Q: What does r²SCAN give for TiMo₇ in P4/mmm?
A: The V/N is 16 Å³/atom.

Task: estimate the MACE-MPA-0 (machine-learned potential) result for WIr₂Cu in I4/mmm.
Answer: V/N 14 Å³/atom

Task: estimate the PET-OMat-S (machine-learned potential) result for NiPt₅Fe₂ in I4/mmm.
Answer: V/N 14 Å³/atom

Q: What does GGA-PBEsol give for LaFe₂C₂ in I4/mmm?
A: The V/N is 12 Å³/atom.

Q: What does r²SCAN give for AcZn2VN4 in I-42m (-2% uniaxial strain along [001])?
A: The V/N is 13 Å³/atom.

Q: What does HSE06 give for Ga₅N₃P₂ in R3̄m?
A: The V/N is 12 Å³/atom.

Q: What does rSCAN give for CdRhPdZn in F4̄3m?
A: The V/N is 15 Å³/atom.

Q: What does WC give for ordered AlP₀.₅Sb₀.₅ in Pmc2₁ (4 GPa)?
A: The V/N is 23 Å³/atom.

Task: estimate the r²SCAN result for Ta2V3Mn in R-3m.
Answer: V/N 14 Å³/atom

Task: estimate the SevenNet-l3i5 (machine-learned potential) result for KCu2VO4 in I-42m.
Answer: V/N 13 Å³/atom

Task: estimate the HSE06+D3 result for AgHS in Aem2 (biaxially strained by +0.75% in the (100) plane).
Answer: V/N 19 Å³/atom

Q: What does GGA-PBEsol give for In2Ga2As3Sb in P3m1 (+1.6% uniaxial strain along [1-100])?
A: The V/N is 27 Å³/atom.